First-principles data

formula, symmetry, case, method, calculated bandgap [eV]
ordered In₀.₂₅Al₀.₇₅As₀.₅Sb₀.₅ (11-20) surface, R3m, t_film = 6.4 Å, r2SCAN+D3(BJ)-ATM, 0.48
Ti₄Nb₄Ir intermetallic, I4/mmm, -, HSEsol, 0.00
Sr2TiPtO6, I4/m, "(100) surface, 5.5 Å film", HSE06 hybrid DFT, 2.17
molybdenum cobalt nickel silicide MoCoNi₂Si₅, I-4m2, -, DFT (PBEsol), 0.00
TiNb₂Ru₃ intermetallic, P-3m1, -, HSE12, 0.00
calcium thallium bromide CaTlBr₃, P2₁/m, -, r2SCAN+rVV10, 3.96
Sr₄Ag intermetallic, I4/m, "(101) slab, t_film = 11.2 Å", HSE12s, 0.00
Cs2MnCl6, Fm-3m, "(110) surface, 7.2 Å film", HSE06 hybrid DFT, 2.44
BrCl₂Cs₃ (10-10) surface, P-3m1, t_film = 8.6 Å, HSE06@PBE, 4.61
ordered NbCu₂Al₀.₂₅Ga₀.₇₅, I4/mmm, -, DFT (PBEsol), 0.00
VRh₂Ga intermetallic, P4/mmm, "(110) slab, t_film = 3.9 Å", r2SCAN+SOC, 0.00
Mn4Rh8AlSi3, Pm-3m, -, PBEsol+DMFT, 0.00